crystal & symmetry & functional & result \\
\hline
La2CoTiO6 & P21/c & r2SCAN+U and HSE06 & electronic contribution to the dielectric constant 4.88; ionic dielectric constant 25.3; optical index n 2.21; birefringence δ 0.022; sub-bandgap reflectance 0.142; clamped-ion polarisability 16.7 Å³ per formula unit \\
Cr2ZrO8 & P-3m1 & HSE06 & electronic contribution to the dielectric constant 4.15; optical index n 2.04; birefringence δ 0.225; sub-bandgap reflectance 0.117; clamped-ion polarisability 18.4 Å³ per formula unit \\
Na2SnF6 (sodium hexafluorostannate) & P4_2/mnm & r2SCAN & electronic contribution to the dielectric constant 1.90; ionic dielectric constant 2.51; optical index n 1.38; birefringence δ 0.010; sub-bandgap reflectance 0.025; clamped-ion polarisability 7.06 Å³ per formula unit \\
CaMg14FeO16 & Pmmm & r2SCAN+U and HSE06 & electronic contribution to the dielectric constant 3.14; ionic dielectric constant 8.18; optical index n 1.77; birefringence δ 0.016; sub-bandgap reflectance 0.077; clamped-ion polarisability 30.8 Å³ per formula unit \\
CuVO3F & P-1 & r2SCAN and HSE06 & electronic contribution to the dielectric constant 4.92; ionic dielectric constant 16.2; optical index n 2.22; birefringence δ 0.315; sub-bandgap reflectance 0.143; clamped-ion polarisability 8.84 Å³ per formula unit \\
CaSc2O4 (calcium scandate) & Cmcm & HSE06 & electronic contribution to the dielectric constant 3.92; optical index n 1.98; birefringence δ 0.056; sub-bandgap reflectance 0.108; clamped-ion polarisability 9.75 Å³ per formula unit \\
SrV3O7 & Pmmn & PBEsol+U & electronic contribution to the dielectric constant 3.97; ionic dielectric constant 4.53; optical index n 1.99; birefringence δ 0.093; sub-bandgap reflectance 0.110; clamped-ion polarisability 17.7 Å³ per formula unit \\
LaBiO3 & Pnma & HSE06 & electronic contribution to the dielectric constant 4.59; optical index n 2.14; birefringence δ 0.070; sub-bandgap reflectance 0.132; clamped-ion polarisability 11.2 Å³ per formula unit \\
ZnB2S4O16 & P2_1/c & HSE06 & electronic contribution to the dielectric constant 2.43; optical index n 1.56; birefringence δ 0.035; sub-bandgap reflectance 0.048; clamped-ion polarisability 20.9 Å³ per formula unit \\
Ba2Y(BO3)2Cl & P2_1/m & HSE06 & electronic contribution to the dielectric constant 3.01; optical index n 1.74; birefringence δ 0.086; sub-bandgap reflectance 0.072; clamped-ion polarisability 18.4 Å³ per formula unit \\
YFeF5 & C2/c & HSE06 & electronic contribution to the dielectric constant 2.14; optical index n 1.46; birefringence δ 0.013; sub-bandgap reflectance 0.035; clamped-ion polarisability 6.91 Å³ per formula unit \\
Ca2NI & P6_3/mmc & HSE06 & electronic contribution to the dielectric constant 4.97; optical index n 2.23; birefringence δ 0.019; sub-bandgap reflectance 0.145; clamped-ion polarisability 12.4 Å³ per formula unit \\